| Compound | Symmetry | Case | Method | Remark | Result |
|---|---|---|---|---|---|
| rhombohedral LaRbAsCl | R3m | - | PBEsol | - | volume 32.8 Å³ per atom |
| tetragonal V2ZrH4 | I41/a | under biaxial strain of +2.4% in the (110) plane | PBE | - | volume 8.6 Å³ per atom |
| tetragonal manganese(II) chromite (MnCr2O4) | I41md | - | r²SCAN | doubtful | hole mass (harmonic mean over directions) 4.726 m_e |
| L10 PtPd | - | - | BLYP | - | volume 16.4 Å³ per atom |
| trigonal Sn2SSe3 | P-3m1 | P-3m1 ordering, 12% unlike pairs | LDA | - | formation energy -0.35 eV per atom |
| BiSbTe3 | - | isolated sheet | r²SCAN+D3(BJ) | - | ionization potential 5.38 eV |
| monoclinic Cd2SnCuSe4 | C2/m | pressure: 12 GPa | PBE | - | volume 19.6 Å³ per atom |
| Ca2PbSnO6 | P4/mmm | - | PBEsol | - | formation energy -1.85 eV per atom |